wurtzite GaN, complex formed by the N self-interstitial and Sc replacing Ga, charge +1, spin 1, about Cs symmetry, nucleus: Ga with 4 N at 1.90 to 1.93 Å, 1.93 Å from the atom with the most spin by DD-PBE0 on HSE06 geometries (remark: the isotropic part lacks core polarization) => isotropic ⁶⁹Ga hyperfine coupling a 41.0 MHz, axial ⁶⁹Ga hyperfine coupling b (A∥ = a + 2b) 14.0 MHz
zinc blende GaAs in F-43m, complex formed by a vacancy on the As sublattice and B replacing Ga, charge 0, spin 1/2, about Cs symmetry, nucleus: Ga with 4 As at 2.45 to 2.49 Å, 3.92 Å from the atom with the most spin, mean of 2 alike by r²SCAN on HSE06 geometries (remark: this charge is never the stable one; the isotropic part lacks core polarization; in a test radical the isotropic part was over 25% off the all-electron value) => isotropic ⁶⁹Ga hyperfine coupling a 52.7 MHz, axial ⁶⁹Ga hyperfine coupling b (A∥ = a + 2b) 1.39 MHz
zinc-blende GaP in F-43m, Li on Ga's site, charge -1, spin 1/2, about C3v symmetry, nucleus: Ga with 4 P at 2.31 to 2.38 Å, 4.6 Å from the atom with the most spin, mean of 6 alike by r²SCAN on HSE06 geometries (remark: the isotropic part lacks core polarization; in a test radical the isotropic part was over 25% off the all-electron value) => isotropic ⁶⁹Ga hyperfine coupling a -7.99 MHz, axial ⁶⁹Ga hyperfine coupling b (A∥ = a + 2b) -0.26 MHz
beta-Ga2O3, complex formed by Zn replacing Ga and Si replacing Ga, charge +1, spin 1/2, on the Ga site with 4 O at a mean 1.84 Å and the Ga site with 4 O at a mean 1.84 Å, about C1 symmetry, nucleus: Ga with 4 O at 1.81 to 1.91 Å, 1.91 Å from the atom with the most spin by HSE (remark: the isotropic part lacks core polarization) => isotropic ⁶⁹Ga hyperfine coupling a -66.8 MHz, axial ⁶⁹Ga hyperfine coupling b (A∥ = a + 2b) -0.98 MHz